Computed values

## lone rhenium atom on a free-standing one-layer 1H-WS2 membrane with a small pore of two neighbouring missing S columns, at its deepest site
r2SCAN+rVV10 results
remark: at its deepest site the atom has taken the place of one W, which it pushed off
distance from the sheet's mid-plane: 0.39 angstrom
Bader effective charge of Re, positive for electron loss: 0.08 e
local magnetic moment on the Re atom from Hirshfeld partitioning: 0.44 μ_B
total magnetic moment: 1 μ_B
shortest Re-S distance: 2.33 angstrom
shortest Re-W distance: 2.46 angstrom

## amorphous ZrO2 film on amorphous SiO2, O atom (bonded to 3 Zr at 1.97 to 2.60 Å; 1.5 Å from the defect's centre; 2.1 Å into the amorphous ZrO2 from the interface) at an O vacancy (charge 0; 2.8 Å into the amorphous ZrO2 from the interface) in a stack
HSE06 hybrid DFT results
remark: one small model of the interface; includes a wider rearrangement of the stack; atoms move off their sites
IAO partial charge on O in the ground state: -0.79 e

## monoclinic (P21/c) Hf0.75Zr0.25O2 with Mg on 3.12% of the cation sites and compensating vacancies on 1.56% of the O sites, stress-free, one quasi-random Hf23Zr8MgO63 cell
r2SCAN+rVV10 results
mean Bader charge on Mg atoms: 1.77 e
mean Bader charge on Hf atoms: 2.72 e
mean Bader charge on Zr atoms: 2.67 e
mean Bader charge on O atoms: -1.36 e

## LiF (100) surface, ligand transfer F* + AlH(CH3)2 → H* + AlF(CH3)2, which hands H to a top Li atom (originally bonded to 5 F), 1.18 nm² cell
ωB97M-V//r2SCAN+rVV10 results
remark: not checked against measurements; the ligand ends on another atom
overall reaction energy, separated reactants to separated products: 0.66 eV

## the reaction Ru(PhEt)* + O* → Ru* + cyclo[C(CH2CH3)CH(O)CHCHCHCH]* on Ru(10-11), PhEt: ethylbenzene
harmonic transition-state theory on optB88-vdW//rev-vdW-DF2 results
remark: the same calculation in rev-vdW-DF2 missed its lab check on barriers; the saddle is only one stage's, and another may be higher; DFT didn't follow the whole path
log10 k_fwd (s⁻¹ per site, unit coverages) at 200 °C: -13.4
log10 k_fwd (s⁻¹ per site, unit coverages) at 300 °C: -8.9
log10 k_fwd (s⁻¹ per site, unit coverages) at 400 °C: -5.8
log10 of the reverse rate constant in s⁻¹ at 300 °C, per site at unit coverages: 0.0

## SiH3SiHSiH3 adsorbed on the Cl-precovered (8.0 nm⁻²), Si-terminated (112) surface of tetragonal WSi2, 1.24 nm² cell
rev-vdW-DF2 results
remark: the surface itself rearranges; the layer rearranges into a higher form than its reference, and a lower one may exist; the layer has a lower arrangement that the search missed; may include a further rebuilding of the surface
adsorbate net charge from Bader charge analysis: 0.19 e
ΔΦ_ads: -0.32 eV
highest harmonic vibrational frequency of the adsorbate: 2208 cm⁻¹

## Si vacancy near the SiO2/4H-SiC(1-100) interface, 1.1 Å into the 4H-SiC from interface 2, at a site bonded to 3 C + 1 O
TASK results
remark: one site in one model; the defect moves or rebonds away from this site; the same calculation in HSE06 missed its lab check
spacing of the (q/q−1) and (q+1/q) charge transition levels, U_eff = ε(q/q−1) − ε(q+1/q), at q = +1: 0.53 eV

## wurtzite ZnO (P63mc), P_O defect, net spin 1 μB at charge 0 and 0 μB at charge -1
r2SCAN + one-dimensional multiphonon theory with HSE06 coupling results
remark: from an extrapolated curve; other routes probably dominate; such values missed their lab check badly, and real capture can be far faster
hole trapping cross-section at 300 K, direct multiphonon mechanism, trap charge -1 before capture: 2.7e-15 cm²

## adatom of nitrogen on the (0001)-oriented titanium surface, 1.9 N atoms/nm², most stable site
rev-vdW-DF2 results
remark: magnetic, but relaxed without spin
maximal displacement magnitude among host atoms: 0.72 angstrom
host-lattice distortion energy E_dist: 0.83 eV

## gaseous CrO2Br, name: bromodioxochromium
B2GP-PLYP-D3(BJ)//ωB97X-D3(BJ) results
remark: not checked against measurements; spin-contaminated; this method's vertical and adiabatic electronic energies are in an impossible order, so at least one is poor
adiabatic electron affinity (EA_a): 3.03 eV

## wurtzite GaN (P63mc), Zn_Ga–Sn_Ga pair, charge 0
r2SCAN meta-GGA results
atoms-in-molecules (AIM) charge of one gallium atom 4.0 Å from the defect's center: 1.62 e
q_Bader(Ga) averaged over 2 atoms 4.2 Å from the defect center: 1.62 e
atoms-in-molecules (AIM) charge of one gallium atom 4.5 Å from the defect's center: 1.62 e
atoms-in-molecules (AIM) charge of one gallium atom 4.6 Å from the defect's center: 1.62 e
atoms-in-molecules (AIM) charge of one nitrogen atom 4.6 Å from the defect's center: -1.62 e

## α-cristobalite SiO2(101) surface with 4.9 single silanol groups per nm², band of the umbrella of CH3 bonded to C (one mode per cell) at the reacting site after the step Hf-O-H* + ZnEt2 → Hf-O-ZnEt* + C2H6 (earlier: HfCl4 binds at O-H and loses Cl as HCl, then H2O replaces the grafted group's Cl with OH, releasing HCl (three times)), 1.6 nm² cell
r2SCAN+rVV10 results
remark: not checked against measurements; the product may have lower forms
out-of-plane IR intensity per cell: 0.2 km/mol

## conversion of adsorbed W(C2H5)Cl4 and adsorbed hydrogen into adsorbed WCl4 and adsorbed C2H6 on W(110)
RPBE//rev-vdW-DF2 results
remark: only an estimate, as no saddle converged
barrier height from the separately adsorbed reactants: 1.43 eV

## amorphous multicomponent oxide with In, Ga and Zn cations in a mole ratio of 3:2:1, O atom (bonded to 1 In and 2 Ga; 2.40 Å from the defect) at an O vacancy holding one H (charge -1; as H on metal; the missing O was bonded to 1 In, 2 Ga and 1 Zn; nearest metals Ga at 1.8 Å, Ga at 2.2 Å, In at 2.5 Å, Ga at 3.0 Å and Zn at 3.2 Å)
LAK on r2SCAN geometries results
remark: such values missed their lab check; a learned potential made the glass; it may ionize in a larger cell; metals trap two of the electrons, and in HSE06 such forms are almost never as stable as charge +1; includes a lasting rearrangement of the glass
¹⁷O C_Q: 4.71 MHz

## cubic Y2O3 (Ia-3), Ti_Y defect, charge +2, spin 1/2, on the Y site with 6 O at a mean 2.28 Å, about C1 symmetry, nucleus: O with 4 Y at 2.21 to 2.38 Å, 2.75 Å from the atom with the most spin
HSE06 hybrid DFT results
remark: the sign means little, as η is near 1
¹⁷O quadrupole coupling constant: -1.22 MHz
asymmetry parameter η: 0.90

## regular Si-O bond near the interface of HfO2 on Si(001), 0.1 Å into the Si from interface 2, the lower (001) face of Si against HfO2, total charge 0, reaction: Si-O + H2 → Si-H + H-O
HSE06 hybrid DFT results
remark: one path at one site in one model; not checked against measurements
initial-state energy relative to the isolated neutral site and gas-phase H2: 0.27 eV
transition-state energy, E_TS, with the bare neutral site and H2 in the gas phase as the energy zero: 2.62 eV